Calculated properties

With PBEsol, we obtain for Ba3CaTeSe3 [Amm2] a formation enthalpy of -1.9 eV per atom.
Calculations on TaTi4WRu6 [Imm2] with r2SCAN yield a formation enthalpy of -0.6 eV per atom.
With PBEsol, we obtain for Pt5Cu [P4/mmm] a formation enthalpy of 0.0 eV per atom.
Calculations on Cu8LiZn5 [C2/m] with WC (remark: doubtful: it includes the strain energy of another functional's geometry) yield a formation enthalpy of -0.1 eV per atom.
With LDA, we obtain for TiNbGe [I4/mmm] (remark: doubtful: it includes the strain energy of another functional's geometry) a formation enthalpy of -0.6 eV per atom.
With LDA, we obtain for RuPd3Ge4 [Pm] (remark: doubtful: it includes the strain energy of another functional's geometry) a formation enthalpy of -0.5 eV per atom.
With LDA, we obtain for ZrSnPtS6 [Cm] (remark: doubtful: it includes the strain energy of another functional's geometry) a formation enthalpy of -0.9 eV per atom.
With LDA, we obtain for LaCoPdP2 [P4/nmm] (remark: doubtful: it includes the strain energy of another functional's geometry) a formation enthalpy of -1.1 eV per atom.